At the PBE level, Ag₂P₂Te₃S₃ (Cm, no. 8) (remark: doubtful: the cell and its end members may not have kept one structure) shows a ΔH_mix relative to AgPS₃ (C2/m) and AgPTe₃ (C2/m) of 34.62 meV atom⁻¹.